Computed values

Crystal	Symmetry	Theory	Remark	Result
MgZn6O7	Cm	rigid-ion Morse (force field)	-	Hill-averaged shear modulus GH 36.78 GPa; Young's modulus (Voigt–Reuss–Hill average) 101.8 GPa; polycrystalline Poisson's ratio ν (Hill average) 0.385; longitudinal wave velocity of the polycrystalline aggregate 6.052 km/s; transverse wave speed cT in a polycrystalline solid 2.622 km/s; ΘD (elastic) 388.2 K
Fe2RuPd	P4/mmm	MACE-MPA-0 (machine-learned potential)	not the ground state	Hill-averaged shear modulus GH 79.08 GPa; Young's modulus (Voigt–Reuss–Hill average) 202.7 GPa; elastic tensor component C11 276.6 GPa; elastic tensor component C12 39.20 GPa; elastic tensor component C13 131.2 GPa; elastic tensor component C33 249.0 GPa